{"compound": "isolated Sn atom on free-standing monolayer 1H-MoS₂ containing a tilt grain boundary of misorientation angle 21.8° made of 5- and 7-membered rings with S-S homoelemental bonds", "method": "r2SCAN+rVV10", "remark": "not checked against measurements; the top is a crossing of two electronic states; assumes that the spin changes freely", "cross-layer diffusion barrier starting at the landing site [eV]": 1.81}
{"compound": "Al₆Re", "space_group": "Cmcm, No. 63", "system": "Re-on-Al antisite, the 8g Al site", "method": "r2SCAN + defect scattering theory", "remark": "not checked against measurements; only the initial slope, as a whole at.% may add far less", "Δρ0,avg/c in the dilute limit [μΩ cm per at.%]": 106, "dρ_0,a/dc (c → 0) [μΩ cm per at.%]": 164, "b-axis residual resistivity per atomic percent in the dilute limit [μΩ cm per at.%]": 81.0, "Δρ0,c per at.% in the dilute limit [μΩ cm per at.%]": 74.7}